Simulation summary

orthorhombic Mo<sub>2</sub>NbW<sub>2</sub> (Fmm2), under biaxial strain of +1.5% in the (001) plane, other dimensions fixed by PBEsol -> average nearest-neighbour interatomic distance 2.733 Å, shortest center-to-vertex distance in the W coordination polyhedron 2.717 Å, maximum distance from W to its first-shell neighbors 3.237 Å
Ga<sub>2</sub>Te<sub>3</sub>, 2D sheet by PBEsol -> average nearest-neighbour interatomic distance 2.750 Å, thickness between the outermost atoms 6.681 Å, unit-cell edge length a 3.940 Å, Ga-site bond length averaged over the 6 nearest neighbours 2.828 Å
monoclinic AsGa<sub>3</sub>O<sub>12</sub>P<sub>2</sub> (C2), under biaxial strain of +1.6% in the (001) plane, other dimensions fixed by r2SCAN -> average nearest-neighbour interatomic distance 1.625 Å, shortest center-to-vertex distance in the O coordination polyhedron 1.529 Å, maximum distance from O to its first-shell neighbors 1.840 Å
Mo2SeTe3 (Imm2), +2% biaxial strain in the (010) plane, other dimensions held by rev-vdW-DF2 -> average nearest-neighbour interatomic distance 2.688 Å, shortest center-to-vertex distance in the Te coordination polyhedron 2.737 Å, maximum distance from Te to its first-shell neighbors 2.759 Å
monoclinic Al<sub>5</sub>CuPt (Cm), constrained to the NiCuAl<sub>5</sub> lattice by r2SCAN -> average nearest-neighbour interatomic distance 2.545 Å, Pt-site bond length averaged over the 11 nearest neighbours 2.646 Å
AlBAs2 (R3m), +3% uniaxial strain along [0001], other dimensions held by LDA -> average nearest-neighbour interatomic distance 2.191 Å, shortest center-to-vertex distance in the As coordination polyhedron 2.094 Å, maximum distance from As to its first-shell neighbors 2.522 Å
hexagonal PbTe (P6<sub>3</sub>/mmc), under biaxial strain of -4.5% in the (0001) plane, other dimensions fixed by PBE -> average nearest-neighbour interatomic distance 3.211 Å, shortest center-to-vertex distance in the Pb coordination polyhedron 3.211 Å, maximum distance from Pb to its first-shell neighbors 3.211 Å
tetragonal O<sub>4</sub>TiV (I-4m2), under biaxial strain of +2.4% in the (110) plane, other dimensions fixed by PBEsol -> average nearest-neighbour interatomic distance 1.939 Å, shortest center-to-vertex distance in the V coordination polyhedron 1.933 Å, maximum distance from V to its first-shell neighbors 1.943 Å
WMoSe4 (P-6m2), +1.5% biaxial strain in the (0001) plane, other dimensions held by PBE+D3(BJ) -> average nearest-neighbour interatomic distance 2.542 Å, shortest center-to-vertex distance in the Se coordination polyhedron 2.539 Å, maximum distance from Se to its first-shell neighbors 2.546 Å
S<sub>6</sub>Sn<sub>2</sub>V, 2D sheet, isotropic in-plane strain of +2% by PBEsol (remark: doubtful) -> average nearest-neighbour interatomic distance 2.446 Å, thickness between the outermost atoms 2.986 Å, shortest center-to-vertex distance in the S coordination polyhedron 2.336 Å, maximum distance from S to its first-shell neighbors 2.638 Å
monoclinic ordered Si<sub>1.5</sub>Ge<sub>0.5</sub>C (Cm), under biaxial strain of +1.5% in the (001) plane, other dimensions fixed by r2SCAN -> average nearest-neighbour interatomic distance 1.993 Å, shortest center-to-vertex distance in the Si coordination polyhedron 1.884 Å, maximum distance from Si to its first-shell neighbors 2.016 Å
rhombohedral AuCrO<sub>2</sub> (R-3m), constrained to the AgCrO<sub>2</sub> lattice by PBE -> average nearest-neighbour interatomic distance 2.036 Å, Au-site bond length averaged over the 2 nearest neighbours 2.130 Å
Mg<sub>2</sub>OSe<sub>6</sub>Sn, 2D sheet by PBE -> average nearest-neighbour interatomic distance 2.402 Å, thickness between the outermost atoms 3.752 Å, unit-cell edge length a 6.919 Å, average distance from the O site to its first coordination shell 1.984 Å
tetragonal SrTiO3 (I4/mcm), +4.5% shear strain between [110] and [001] by PBEsol -> average nearest-neighbour interatomic distance 2.083 Å, shortest center-to-vertex distance in the Sr coordination polyhedron 2.602 Å, maximum distance from Sr to its first-shell neighbors 3.033 Å
MoS<sub>2</sub>SnTe<sub>2</sub>, 2D sheet by PBEsol -> average nearest-neighbour interatomic distance 2.533 Å, thickness between the outermost atoms 3.462 Å, unit-cell edge length a 3.380 Å, lattice parameter b 6.699 Å, Sn-site bond length averaged over the 3 nearest neighbours 2.621 Å
tetragonal Co<sub>6</sub>MoTa (P4/mmm), under biaxial strain of +4.5% in the (001) plane, other dimensions fixed by PBE -> average nearest-neighbour interatomic distance 2.591 Å, shortest center-to-vertex distance in the Ta coordination polyhedron 2.651 Å, maximum distance from Ta to its first-shell neighbors 2.667 Å
m-HfO<sub>2</sub>, under biaxial strain of -1.5% in the (100) plane, other dimensions fixed by PBE -> average nearest-neighbour interatomic distance 2.078 Å, shortest center-to-vertex distance in the Hf coordination polyhedron 2.048 Å, maximum distance from Hf to its first-shell neighbors 2.236 Å
orthorhombic ordered In<sub>0.75</sub>Ga<sub>0.25</sub>P (Amm2), under +1.12% shear between [100] and [010] by PBEsol -> average nearest-neighbour interatomic distance 2.453 Å, shortest center-to-vertex distance in the P coordination polyhedron 2.389 Å, maximum distance from P to its first-shell neighbors 2.563 Å
zinc-blende GaSb (F-43m), +4.5% biaxial strain in the (001) plane, other dimensions held by PBEsol -> average nearest-neighbour interatomic distance 2.726 Å, shortest center-to-vertex distance in the Ga coordination polyhedron 2.726 Å, maximum distance from Ga to its first-shell neighbors 2.726 Å
HfNi5 (F-43m), +1.5% shear strain between [110] and [001] by PBEsol -> average nearest-neighbour interatomic distance 2.438 Å, shortest center-to-vertex distance in the Hf coordination polyhedron 2.717 Å, maximum distance from Hf to its first-shell neighbors 2.868 Å
hexagonal ReRu<sub>9</sub> (P-6m2), under biaxial strain of +1% in the (0001) plane, other dimensions fixed by LDA -> average nearest-neighbour interatomic distance 2.623 Å, shortest center-to-vertex distance in the Re coordination polyhedron 2.646 Å, maximum distance from Re to its first-shell neighbors 2.706 Å
monoclinic CoGe<sub>2</sub>Ni<sub>3</sub>Si<sub>2</sub> (Pm), under biaxial strain of +2.4% in the (001) plane, other dimensions fixed by PBEsol -> average nearest-neighbour interatomic distance 2.316 Å, shortest center-to-vertex distance in the Ge coordination polyhedron 2.339 Å, maximum distance from Ge to its first-shell neighbors 2.845 Å
PbGeC2 (P3m1), on the lattice of PbSiC2 by PBEsol -> average nearest-neighbour interatomic distance 2.029 Å, Ge-site bond length averaged over the 4 nearest neighbours 2.016 Å
trigonal ordered Cd<sub>0.75</sub>Zn<sub>0.25</sub>Se (P3m1), under biaxial strain of -2.25% in the (0001) plane, other dimensions fixed by PBEsol -> average nearest-neighbour interatomic distance 2.528 Å, shortest center-to-vertex distance in the Zn coordination polyhedron 2.418 Å, maximum distance from Zn to its first-shell neighbors 2.480 Å
příbramite (CuSbSe<sub>2</sub>) (Pnma), under biaxial strain of +2.4% in the (010) plane, other dimensions fixed by PBE -> average nearest-neighbour interatomic distance 2.498 Å, shortest center-to-vertex distance in the Se coordination polyhedron 2.446 Å, maximum distance from Se to its first-shell neighbors 2.775 Å
monoclinic C<sub>2</sub>Hf<sub>3</sub>N<sub>2</sub>Zr (C2/m), under biaxial strain of +2.4% in the (001) plane, other dimensions fixed by PBE -> average nearest-neighbour interatomic distance 2.304 Å, shortest center-to-vertex distance in the Zr coordination polyhedron 2.338 Å, maximum distance from Zr to its first-shell neighbors 2.384 Å
pyrochlore Cd<sub>2</sub>O<sub>7</sub>Sb<sub>2</sub>, under biaxial strain of -3% in the (001) plane, other dimensions fixed by PBE -> average nearest-neighbour interatomic distance 2.034 Å, shortest center-to-vertex distance in the O coordination polyhedron 1.958 Å, maximum distance from O to its first-shell neighbors 2.217 Å
tetragonal Be<sub>3</sub>CdO<sub>4</sub> (I-42m), constrained to the Be<sub>3</sub>MgO<sub>4</sub> lattice by r2SCAN -> average nearest-neighbour interatomic distance 1.686 Å, Cd-site bond length averaged over the 4 nearest neighbours 2.039 Å
orthorhombic In<sub>3</sub>Na<sub>5</sub>O<sub>4</sub> (Pmm2), uniaxial strain ∥ [010]: +1%, transverse dimensions constant by r2SCAN -> average nearest-neighbour interatomic distance 2.248 Å, shortest center-to-vertex distance in the In coordination polyhedron 2.139 Å, maximum distance from In to its first-shell neighbors 2.276 Å
orthorhombic O<sub>9</sub>Sn<sub>2</sub>Sr<sub>3</sub>Zr (Cmmm), under biaxial strain of +2% in the (010) plane, other dimensions fixed by PBEsol -> average nearest-neighbour interatomic distance 2.217 Å, shortest center-to-vertex distance in the Sr coordination polyhedron 2.797 Å, maximum distance from Sr to its first-shell neighbors 2.969 Å
monoclinic NbO<sub>5</sub>Ta (P2<sub>1</sub>/m), under +2.25% shear between [001] and [010] by PBEsol -> average nearest-neighbour interatomic distance 1.886 Å, shortest center-to-vertex distance in the O coordination polyhedron 1.799 Å, maximum distance from O to its first-shell neighbors 2.193 Å
orthorhombic O<sub>4</sub>VW (Cmmm), uniaxial strain ∥ [100]: +2.4%, transverse dimensions constant by PBE -> average nearest-neighbour interatomic distance 1.982 Å, shortest center-to-vertex distance in the V coordination polyhedron 1.995 Å, maximum distance from V to its first-shell neighbors 2.025 Å